Task: estimate the TPSS result for BaSrTiSnO6 in Pmmm, orthorhombic (remark: doubtful: it includes the strain energy of another functional's geometry).
Answer: ΔE_mix vs. P4/mmm Ba2TiSnO6 and P4/mmm Sr2TiSnO6 2.567 meV atom⁻¹